Simulation summary

Q: What does r2SCAN+rVV10 give for TiCl4 adsorbed on bare diamond(100), with symmetric dimers (2×1) (coverage 0.99 per nm², intact) (remark: partly dissociated, with a bond stretched by over 18%)?
A: The shortest bond from adsorbate Ti to surface C is 2.10 angstrom, the shortest bond from adsorbate Cl to surface C is 1.81 angstrom and the largest Δd(Ti-Cl) on adsorption is 0.489 angstrom.

Q: What does rev-vdW-DF2 give for TiCl4 adsorbed on bare TiC(100) (coverage 0.82 per nm², intact)?
A: The shortest bond from adsorbate Ti to surface C is 1.96 angstrom.